{"formula": "gas-phase reaction TiCl(OH)3 → Ti(OH)3 + Cl", "xc": "a collision-limit estimate on ωB97M(2)//PBE0-D3(BJ)", "remark": "not checked against measurements", "log₁₀ of the upper-bound high-pressure-limit rate coefficient in s⁻¹ at 200 °C": -28.0, "log₁₀ of the upper-bound high-pressure-limit rate coefficient in s⁻¹ at 300 °C": -20.2, "log₁₀ of the upper-bound high-pressure-limit rate coefficient in s⁻¹ at 400 °C": -14.7}
{"formula": "titanium disilicide (TiSi2)", "sg": "Cmcm", "case": "interstitial F atom, other low-energy F position, 1 Si + 2 Ti coordination, distance to nearest ideal Si site 1.18 Å", "xc": "r²SCAN+rVV10 on rescaled r²SCAN geometries", "remark": "not checked against measurements", "relative energy E_rel with respect to the site most favoured by r2SCAN (F with 1 Si and 2 Ti neighbours, no zero-point correction) [eV]": 0.02}
{"formula": "bare Ru(0001) slab", "case": "reaction HfCp(NMe2)3 → Hf(C5H5)(NMe2)2* + NMe2* (HfCp(NMe2)3 = (cyclopentadienyl)tris(dimethylamido)hafnium) at a full inhibitor layer of acetylacetone (enol) (bound by Hacac → C5H7O2* + ½ H2; 2.5 per nm²), less one molecule per cell,, in-plane cell area 1.57 nm², pressure of the gas 10 Pa", "xc": "transition-state theory on rev-vdW-DF2//r²SCAN+rVV10", "remark": "not checked against measurements; from a constrained structure, not a true saddle; the product can fall back, so it assumes a further step that takes 1 s; with estimated vibrations", "log₁₀ of the net reaction rate per surface site (s⁻¹) at 150 °C, side reactions ignored": -22.4, "log₁₀ of the net reaction rate per surface site (s⁻¹) at 250 °C, side reactions ignored": -22.1, "log₁₀ of the net reaction rate per surface site (s⁻¹) at 350 °C, side reactions ignored": -21.8}
{"formula": "the 180° domain wall on (010) in polar orthorhombic (Pca21) HfO2", "case": "with the tetragonal pattern reversed and the polar layers in register, which is locally Pbca, strained across the polar axis by 0% along a and +1.5% along b", "xc": "LDA on r²SCAN+rVV10 geometries", "remark": "not checked against measurements", "domain-wall energy [mJ/m²]": -25.4, "barrier to translate the whole wall by one step with each O remaining in its original cation tetrahedron [mJ/m²]": 582.9}
{"formula": "zinc(II) oxide (ZnO)", "sg": "P6_3mc", "case": "1/3[1-100](0001) slip, glide set, n = 2×10²⁰ cm⁻³", "xc": "r2SCAN", "remark": "not checked against measurements", "unstable stacking-fault energy, relaxed only along the normal [mJ/m²]": 1011, "u_max/u_slip on the γ-line, with relaxation only perpendicular to the slip plane": 0.5, "τ_max (relaxed only along the normal) [GPa]": 17.69, "GSFE at full slip (normal relaxation only) [mJ/m²]": 66.8}
{"formula": "one W atom on free-standing monolayer 1H-WS2 with a vacancy of one W and three of its S neighbours (cut from the upper face)", "xc": "rev-vdW-DF2 on r²SCAN+rVV10 geometries", "remark": "the same calculation in r2SCAN+rVV10 missed its lab check", "binding energy at the most stable site, relative to the free atom (positive = bound) [eV]": 9.86, "ΔE_min (ref. adatom on pristine sheet) [eV]": -8.24}
{"formula": "the gas-phase dissociative electron attachment e⁻ + ZnEt(OEt) → ZnEt⁻ + OEt", "xc": "B2GP-PLYP-D3(BJ)//ωB97X-D3(BJ)", "remark": "not checked against measurements; a structure keeps a stray imaginary mode", "thermochemical onset at 0 K [eV]": 2.96}
{"formula": "gas-phase reaction Ti(OMe)3(OEt) → TiH(OMe)3 + MeCHO", "xc": "PBE0-D3(BJ)", "remark": "not checked against measurements; the saddle lies below the separated products", "enthalpy of activation at 298 K (one step) [kJ/mol]": 208.7, "molar entropy of activation for one step at 298 K and 1 bar [J/(mol K)]": -18}
{"formula": "I2 stacking fault on (0001) in a random wurtzite Zn0.917Cd0.083O alloy", "case": "solute atoms not allowed to segregate", "xc": "r2SCAN", "remark": "this method missed its lab check", "fault energy [mJ/m²]": 70.5}
{"formula": "amorphous In-Ga-Zn oxide (In:Ga:Zn = 5:1:3)", "case": "In atom (with a share of the trapped electrons; neighbours O at 2.12, 2.14, 2.25 and 2.32 Å; nearest metal Zn at 2.62 Å; 3.66 Å from the defect) at interstitial H (charge -1; as a hydroxyl; nearest metals Zn at 2.4 Å, In at 2.6 Å, Zn at 2.6 Å, In at 2.7 Å and Zn at 2.9 Å)", "xc": "HSE06 ΔSCF on r²SCAN geometries", "remark": "not checked against measurements; a learned potential made the glass; it may ionize in a larger cell; metals trap two of the electrons, and in HSE06 such forms are almost never as stable as charge +1; includes a lasting rearrangement of the glass; without the cell's charged background, about 0.2 eV higher per unit of positive charge", "In 3d BE shift vs. mean In BE of the defect-free film [eV]": -0.95}
{"formula": "single Bi adatom on free-standing pristine graphene", "case": "as adsorbed, periodic sheet model with 72 atoms", "xc": "r²SCAN+rVV10", "work function of the atom-bearing side [eV]": 4.33}
{"formula": "B3-type GaN with Yb at 33.3% cation-site occupancy", "case": "cell and ions relaxed to zero stress, single Ga32Yb16N48 SQS cell", "xc": "LDA", "remark": "not checked against measurements", "energy relative to the wurtzite phase [meV per formula unit]": 63.0}